DFT (r2SCAN) predicts that Na2Ge3P3 (C2/m) has an effective mass of electrons of 0.68 mₑ.

r²SCAN+rVV10 gives Ba2Sn2Sb2P (C2/m) an elastic constant C11 of 70.9 GPa, an elastic constant C12 of 6.8 GPa, an elastic constant C13 of 25.8 GPa, an elastic constant C22 of 76.2 GPa, an elastic constant C23 of 28.3 GPa and an elastic constant C33 of 66.7 GPa.

DFT (r2SCAN) gives CsCuF3 (I4/mcm) a separation of the two highest valence bands in the VBM spin channel of 0.11 eV.

DFT (r2SCAN) predicts that NaBrO2 (P21/c) has an elastic constant C46 of -1.2 GPa.